Task: estimate the BLYP result for orthorhombic Sr2IrGe (Amm2) (remark: doubtful: it includes the strain energy of another functional's geometry).
Answer: formation energy -0.62 eV/atom

Q: What does MACE-MPA-0 (machine-learned potential) give for monoclinic HfZr2O (C2/c)?
A: The formation energy is -1.43 eV/atom.

Q: What does SCAN give for PbSb2O6-type calcium metaantimonate (P-31m)?
A: The formation energy is -2.12 eV/atom.

Task: estimate the WC result for orthorhombic TaSi2C3 (Cmc2_1) (remark: doubtful: it includes the strain energy of another functional's geometry).
Answer: formation energy 0.02 eV/atom